PBE0-D3(BJ)/SMD//B3LYP-D4 with 12 explicit outer waters gives the aqueous equilibrium [Mn(NH3)2(H2O)4]²⁺ + NH3 ⇌ [Mn(NH3)3(H2O)3]²⁺ + H2O (remark: the same calculation in ωB97M-V/SMD missed its lab check; the method's mean absolute error on like measurements is 2.2 log units) a log10 of the complex formation constant at 25 °C of 1.9.
transition-state theory on rev-vdW-DF2//r²SCAN+rVV10 predicts that RuO4 adsorbed on a full inhibitor layer of ethanethiol (bound by EtSH → C2H5S* + ½ H2; 6.3 per nm²) on clean ruthenium (0001) surface (1.57 nm² periodic slab, gas held at 10 Pa) (remark: not checked against measurements; each molecule is taken to wait as the bound ion; it binds more strongly between the inhibitors; the adsorbed precursor is ionized, so this holds only at about one per cell; with estimated vibrations) has a common logarithm of the fraction of sites occupied by the intact molecule at equilibrium at 250 °C, disregarding reactions of -2.2.
r²SCAN predicts that an In atom (bonded to 6 O at 2.03 to 2.41 Å) in amorphous indium-gallium oxide (1:1 In:Ga) (sample 1, generated by quenching, no defect introduced) (remark: such values missed their lab check, which had only other elements; a learned potential made the glass) has a ¹¹⁵In NMR quadrupolar coupling parameter C_Q of -296 MHz and an asymmetry parameter of the nuclear quadrupole interaction of 0.50.
r²SCAN with semicore states gives an O atom (bonded to 2 In and 1 Ga at 1.90 to 2.13 Å) in amorphous multicomponent oxide with In, Ga and Zn cations in a mole ratio of 3:2:1 (sample 1, generated by quenching, no defect introduced) (remark: such values missed their lab check; a learned potential made the glass) a C_Q(¹⁷O) of 4.57 MHz.
r²SCAN gives an O atom (bonded to 2 In and 1 Ga; 3.76 Å from the defect) at an O vacancy (charge +2; the missing O was bonded to 2 In, 1 Ga and 1 Zn; nearest metals In at 2.3 Å, Zn at 2.5 Å, In at 3.0 Å, Ga at 3.3 Å and Ga at 3.4 Å) in amorphous InGaZnO₄ generated with a cooling rate of 270 K/ps (remark: such values missed their lab check; a learned potential made the glass; includes a lasting rearrangement of the glass) a C_Q(¹⁷O) of 5.11 MHz and an asymmetry parameter of the nuclear quadrupole interaction of 0.23.
r²SCAN gives Al on Hf's site next to N on O's site in HfZrO4 in Pc (an ordered alloy, in its lowest form at each charge) (remark: the supercell may bias an open shell's anisotropy; not checked against measurements) a minimum eigenvalue of the elastic dipole tensor P(q = +1), electron chemical potential at the VBM (positive for a defect that expands the host) of 1.0 eV, a middle eigenvalue of the elastic dipole tensor, charge state +1, E_F at the valence band maximum (positive for lattice expansion) of 2.6 eV and a highest elastic dipole principal value for the defect with charge +1, Fermi level at the top of the valence band (expansion positive) of 4.2 eV.
CCSD(T)//ωB97X-D3(BJ) gives vapor-phase SiF₂ insertion into a bond of SiCl₄ producing SiCl₃SiClF₂ (remark: the same calculation in ωB97M-V missed its lab check on activation energies) an enthalpic barrier at 298 K from infinitely separated reactants along the singlet reaction path of 79.0 kJ/mol.
r²SCAN+rVV10 predicts that an S atom (bonded to 2 H, and to Hf of the surface; donating an H bond to O) of intact adsorbed H2S on bare, unpassivated (1̄11) surface of the monoclinic polymorph of HfO₂ (at a coverage of 0.76/nm²) (remark: at best metastable, as a reacted form is lower) has a shortest S–H bond of 1.35 Å, a longest S–H bond of 1.39 Å, a r(S_ads–Hf_surf) of 2.80 Å, a H···acceptor distance of the hydrogen bond donated to O of 1.79 Å and a height above the topmost non-hydrogen atom of the adsorbate-free surface of 1.6 Å.
r²SCAN+rVV10 predicts that the etch step (*O)3Si(CH3) + HF(g) → (*O)2SiF(CH3) + *OH (HF breaking the Si-O back bond) on α-cristobalite SiO2(101) with 4.9 single silanols per nm² (1.63 nm² cell) (remark: this method missed its lab check on barriers) has a forward barrier from the adsorbed state of 1.57 eV, a TS energy relative to isolated reactants of 0.93 eV and an E_a,rev of 0.50 eV.
RPBE//rev-vdW-DF2 gives the reaction iPr-amd* → CH3CH(CH3)NC(CH3)NC(CH3)CH3* + H* on Ni-terminated δ-Ni2Si(100) (axes b < a < c) (iPr-amd: N,N'-diisopropylacetamidinate) a barrier height from the adsorbed reactant to the transition state of 0.93 eV.
HSE06 on r²SCAN geometries gives an O atom (bonded to 3 In and 1 Zn at 2.08 to 2.29 Å) in amorphous multicomponent oxide with In, Ga and Zn cations in a mole ratio of 4:1:1 (sample 3, generated by quenching, no defect introduced) (remark: such values missed their lab check; a learned potential made the glass) a C_Q(¹⁷O) of 3.24 MHz.
r²SCAN+rVV10 predicts that single Y atom on unsupported 1H-phase MoS₂ monolayer with a pore left by removing one Mo and its full shell of six S (at the saddle point for penetration through the sheet) (remark: the spin state depends on the k-mesh) has a local magnetic moment on the Y atom from Hirshfeld partitioning of 0.08 Bohr magnetons and a M_tot of 1 Bohr magnetons.
r²SCAN gives an O atom (bonded to 1 In and 3 Zn at 1.98 to 2.15 Å) in amorphous In-Ga-Zn oxide (In:Ga:Zn = 5:1:6) (defect-free, quenched sample 2) (remark: such values missed their lab check; a learned potential made the glass) a C_Q(¹⁷O) of 1.04 MHz and an asymmetry parameter of the nuclear quadrupole interaction of 0.61.
RPBE//r²SCAN+rVV10 gives the reaction H(g) → H(surface) on H-covered Si(100) at 8.5 H atoms/nm², starting from the clean p(2×2) buckled-dimer surface (surface area of 1.18 nm² per cell) (remark: r2SCAN+rVV10 missed its lab check on metals; a rebuilt layer, which a real surface needn't reach) a mean energy of reaction for building up this coverage from zero of -2.98 eV.
r²SCAN+rVV10//rev-vdW-DF2 predicts that the reaction CH₂CHCH₂(a) → CH₂CCH₂(a) + H(a) on IrSi(011), Si termination, b < a < c axis convention (remark: the same calculation in rev-vdW-DF2 missed its lab check) has a barrier height from the adsorbed reactant to the transition state of 1.35 eV.
HSE06 on r²SCAN geometries gives slip by 1/3[1-100] on (0001) in AlN in P63mc (in the glide set, under 2% compressive biaxial strain in the plane) (remark: not checked against measurements) a γ_usf with in-plane atomic positions held fixed and relaxation along the plane normal of 2730 mJ/m² and a γ-surface energy at the full slip vector, atoms relaxed only perpendicular to the slip plane of 171 mJ/m².
RPA+rSE@PBEsol//r²SCAN+rVV10 gives TiCl₄ on the fully Si–H terminated 4H-SiC(0001) surface (molecular adsorption, coverage 1.02 nm⁻²) (remark: not checked against measurements) a binding energy to the surface (negative if bound) of -0.30 eV.
a collision-limit estimate on ωB97M-V//PBE0-D3(BJ) predicts that the gas-phase reaction MoCl2(NH2)3 → MoCl2(NH2)2 + NH2 (remark: not checked against measurements) has a log10(k∞,max/s⁻¹) at 200 °C of -8.8, a log10(k∞,max/s⁻¹) at 300 °C of -3.9 and a log10(k∞,max/s⁻¹) at 400 °C of -0.4.
ωB97M-V//PBE0-D3(BJ) gives gaseous Ti(NMe2)2 a spin multiplicity of the ground state of 3.
optB88-vdW//rev-vdW-DF2 predicts that the reaction SiBrCl2* → SiCl2* + Br* on Si-terminated C54-TiSi2(111) (remark: the same calculation in rev-vdW-DF2 missed its lab check) has a barrier height from the adsorbed reactant to the transition state of 0.13 eV.
r²SCAN on r²SCAN+rVV10 geometries predicts that 2H-WS2 (P63/mmc) with P on 6.25% of the S sites (2.3×10²¹ cm⁻³) (bulk layered crystal, periodic array of neutral dopants, at the undoped r2SCAN+rVV10 lattice, no spin-orbit coupling) (remark: the same calculation in HSE06 missed its lab check) has a computed change in E_g with doping (host-like valence edge to host-like conduction edge) of -0.211 eV.
rev-vdW-DF2 predicts that Ti(CH₃CH(CH₂)CH₃)Cl₃* → TiCl₃* + CH₃CH(CH₂)CH₃* on the Al-terminated Al₃Ti(110) surface has a stretched Ti-C bond length in the TS geometry (bond breaking) of 3.77 Å, a ν_imag of the transition state (magnitude, slab frozen) of 66 cm⁻¹, a q_ads(TS), net Bader charge of -1.90 e and a zero-point energy correction to the forward activation energy of -0.06 eV.
LC-ωPBE-D3(BJ)/SMD//B3LYP-D4 gives the reaction H₂O + Si(OH)₃(OSiF₂(OH)) → SiF₂(OH)₂ + Si(OH)₄ in aqueous solution (un-ionized molecules at 1 M in pure water, without explicit solvation) (remark: checked against only a few measurements) a reaction free energy at 25 °C of -0.9 kJ/mol.
r²SCAN+rVV10 gives the reaction Hf-O + H2 → Hf-H + H-O of one molecule with one Hf-O bond in amorphous phase of HfSiO₄ (at one 2.1 Å bond picked for a low transition state, with the attacked Hf bonded to 5 O, and the leaving O to 3 Hf at angles of 97° and 108° to the bond, before the molecule comes) (remark: a learned potential made the glass) a net Bader charge of the hafnium atom under attack of 2.61 e and a leaving O Bader charge of -1.28 e.
PBEsol gives a pseudomorphic Hf film on Ta(100) (remark: the same calculation in r2SCAN+rVV10 missed its lab check on wetting) an energy per atom to add ML 1, referenced to strain-free bulk metal (negative if wetting) of -0.67 eV, a per-atom energy of added monolayer 2 with the unstrained bulk metal as zero of 0.29 eV, a per-atom energy of added monolayer 3 with the unstrained bulk metal as zero of 0.07 eV, a change in surface free energy from the first ML at 0 K, with the metal chemical potential set to the bulk metal of -1.00 J/m2, a first-layer binding energy per atom with respect to isolated gas-phase atoms (positive if bound) of 7.73 eV and a subsurface burial energy of the first monolayer, per atom (negative if burial is favored) of 1.17 eV.
PBEsol on HSE06 geometries predicts that Al on Ti's site in rutile TiO2 in P42/mnm (charge 0, spin 1/2, about C1 symmetry, nucleus: Ti with 6 O at 1.84 to 2.17 Å, 2.17 Å from the atom with the most spin) has a ⁴⁷Ti isotropic hyperfine coupling constant of 1.78 MHz, a dipolar hyperfine constant T for ⁴⁷Ti (A∥ = a_iso + 2T) of -0.15 MHz, an e²qQ/h of ⁴⁷Ti of -11.2 MHz and a Voronoi atomic spin population ρ of -0.018 electrons.
PBEsol gives Rh4 cluster on Pt(111) (without surface reaction) (remark: the same calculation in r2SCAN+rVV10 missed its lab check; its magnetic state differs between methods) an energy of the heaped or upright form less the flat-lying form of 0.89 eV.
ωB97M-V//PBE0-D3(BJ) gives the gas-phase reaction ZnHEt → Zn + C2H6 (remark: not checked against measurements) an enthalpy of reaction at 298 K of -47.3 kJ/mol, a Gibbs energy change on reaction at 298 K and 1 bar of -75 kJ/mol, a Gibbs energy change on reaction at 500 K and 1 bar of -93 kJ/mol and a Gibbs energy change on reaction at 700 K and 1 bar of -110 kJ/mol.
PBEsol predicts that Pt₅Ga₃ in No. 65 (relaxed using the r2SCAN functional, c the shortest axis and b the longest) (remark: the lattice has imaginary phonons at 295 K in one or more functionals) has an average carrier speed at the Fermi level of 6.55 ×10⁵ m/s.
HSE06 on r²SCAN geometries gives an In atom (bonded to 6 O; to 5 O without the defect; 2.65 Å from the defect) at interstitial H (charge -1; as a hydroxyl; nearest metals Zn at 2.5 Å, Ga at 2.5 Å, Zn at 2.5 Å, In at 2.6 Å and In at 2.8 Å) in amorphous multicomponent oxide with In, Ga and Zn cations in a mole ratio of 3:1:1 (remark: such values missed their lab check, which had only other elements; a learned potential made the glass; it may ionize in a larger cell; metals trap two of the electrons, and in HSE06 such forms are almost never as stable as charge +1; includes a lasting rearrangement of the glass; the sign means little, as η is near 1) a ¹¹⁵In NMR quadrupolar coupling parameter C_Q of -199 MHz.
scalar-relativistic MP2 predicts that a two-atom system of uncharged Mn and In in free space (vs. E_cm, classical scattering on the repulsive part of V(r), lowest state found) (remark: not checked against measurements; less sure, as one determinant describes the pair poorly) has a momentum-transfer cross section at 100 eV of 4.37 Å², a momentum-transfer cross section at 300 eV of 2.68 Å², a momentum-transfer cross section at 1000 eV of 1.43 Å² and a momentum-transfer cross section at 3000 eV of 0.762 Å².
CCSD(T)//ωB97X-D3(BJ) predicts that the silyl-transfer reaction TiBr₄ + SiH₂Cl₂ → Ti(SiHCl₂)Br₃ + HBr in the gas phase (remark: not checked against measurements) has a ΔH_rxn at 298 K of 160.6 kJ/mol.